DFT results

When diffusion of the pair of substitutional Cl and a vacancy on Al sites along the Σ3 (111)[1-10] symmetric tilt grain boundary in CsCl-type RhAl is calculated with RPBE (remark: not checked against measurements), the segregation energy from the same defect in bulk RhAl (negative if bound) is -1.63 eV.